Simulation summary

## HfSi2 (space group Cmmm), (151) surface
r²SCAN results
WF: 3.98 eV
measured: HfSi2 (Cmcm): work function = 4.51 eV (298 K)

## MoS2: monolayer MoS2 with 1 Ni and 3 O added, structure 9c5ba9
PBEsol results
E_rel (start = 0): -4.23 eV